- C12H16O7 in P-1: r²SCAN+rVV10 shifted to the HSE06 gap refractive index at long wavelengths 1.58, electronic permittivity 2.49, refractive index at 589 nm 1.59, birefringence at long wavelengths 0.051, birefringence at 589 nm 0.052, Abbe number 62
- Sc2Mg2Ni3 in R-3m: r2SCAN meta-GGA interband ε2 (3 eV) 10, interband ε2 (5 eV) 8.0
- TlInSiS4 in Pnma: r²SCAN+rVV10 electrons per atom (filled shells, Si 3p) 2.2, electrons per atom (filled shells, S 3p) 4.6, band centre from the valence band top (filled shells, S 3p) -2.12 eV
- A15 Zr3Sn: r2SCAN meta-GGA interband ε2 (3 eV) 13, interband ε2 (5 eV) 8.8
- La2Ta3O8S2 in Pnnm: r2SCAN meta-GGA mean Bader basin volume (La) 18.0 Å³, mean Bader basin volume (Ta) 10.4 Å³, mean Bader basin volume (O) 13.0 Å³, mean Bader basin volume (S) 26.4 Å³
- Ni7Cu4Zn in P-1: r2SCAN meta-GGA formation energy 0.01 eV/atom
- Li2AgLaI6 in R3: r²SCAN+rVV10 volume 34.4 Å³/atom
- LaAgAu in Pmma: r2SCAN meta-GGA bulk modulus 69 GPa